Computed values

[r2SCAN+rVV10] Sb(01-12) contact to 1L-phosphorene: unrelaxed work of separation = 0.412 J/m², spacing = 3.34 Å, work function of the contact = 4.30 eV, change of vacuum level on adding the sheet = 0.209 eV
[r2SCAN+rVV10] monolayer PdS2 on Au(111): unrelaxed work of separation = 0.665 J/m², spacing = 2.64 Å, work function of the contact = 5.36 eV, change of vacuum level on adding the sheet = -0.718 eV
[r2SCAN+rVV10] Ag(100) contact to 1L-antimonene: unrelaxed work of separation = 0.863 J/m², spacing = 2.57 Å, work function of the contact = 4.36 eV, change of vacuum level on adding the sheet = -0.216 eV
[r2SCAN+rVV10] Ga(010) contact to 1L-WSe2: unrelaxed work of separation = 0.418 J/m², spacing = 3.00 Å, work function of the contact = 4.72 eV
[r2SCAN+rVV10] TiTe2 contact to 1L-phosphorene: unrelaxed work of separation = 0.298 J/m², spacing = 3.55 Å, work function of the contact = 5.02 eV, change of vacuum level on adding the sheet = 0.0142 eV
[r2SCAN+rVV10] monolayer ZrS2 on Td-WTe2: unrelaxed work of separation = 0.252 J/m², spacing = 3.33 Å, work function of the contact = 4.70 eV, change of vacuum level on adding the sheet = 0.616 eV
[r2SCAN+rVV10] Ta2Se contact to 1L-PtSe2: unrelaxed work of separation = 0.360 J/m², spacing = 3.24 Å, work function of the contact = 3.77 eV, change of vacuum level on adding the sheet = 0.760 eV
[r2SCAN+rVV10] Ag(111) contact to 1L-SnS: unrelaxed work of separation = 0.835 J/m², spacing = 2.70 Å, work function of the contact = 4.46 eV, change of vacuum level on adding the sheet = -0.436 eV
[r2SCAN+rVV10] TiN(100) contact to 1L-MoSSe (S side down): unrelaxed work of separation = 0.789 J/m², spacing = 2.89 Å, work function of the contact = 2.87 eV, change of vacuum level on adding the sheet = 0.975 eV
[r2SCAN+rVV10] Pt(110) contact to 1L-MoTe2: unrelaxed work of separation = 1.75 J/m², spacing = 2.33 Å, work function of the contact = 5.41 eV, change of vacuum level on adding the sheet = -0.966 eV
[r2SCAN+rVV10] CoSi2(110) contact to 1L-GeSe (remark: the sheet didn't stay whole): unrelaxed work of separation = 1.88 J/m², spacing = 2.47 Å, work function of the contact = 5.06 eV, change of vacuum level on adding the sheet = -0.266 eV
[r2SCAN+rVV10] Cu(111) contact to 1L-SnS2 (remark: the sheet didn't stay whole): unrelaxed work of separation = 1.76 J/m², spacing = 1.96 Å, work function of the contact = 4.94 eV, change of vacuum level on adding the sheet = 0.169 eV
[r2SCAN+rVV10] Pt(111) contact to 1L-arsenene: unrelaxed work of separation = 1.87 J/m², spacing = 2.24 Å, work function of the contact = 5.90 eV, change of vacuum level on adding the sheet = -1.21 eV
[r2SCAN+rVV10] Cu(110) contact to 1L-TiS3 (remark: the sheet didn't stay whole): unrelaxed work of separation = 2.22 J/m², spacing = 2.23 Å, work function of the contact = 4.47 eV, change of vacuum level on adding the sheet = 0.787 eV
[r2SCAN+rVV10] Au(111) contact to 1L-WSe2: unrelaxed work of separation = 0.616 J/m², spacing = 2.95 Å, work function of the contact = 5.27 eV, change of vacuum level on adding the sheet = -0.847 eV
[r2SCAN+rVV10] TiC(100) contact to 1L-Bi2Se3: unrelaxed work of separation = 0.435 J/m², spacing = 3.01 Å, work function of the contact = 4.57 eV, change of vacuum level on adding the sheet = 0.141 eV